Computed values

With HSE06, we obtain for Mg3BiSb [P21/m] a computed band gap of 0.75 eV.

Calculations on CsSb2Se4 [P-1, #2] with HSE06 yield a computed band gap of 1.57 eV.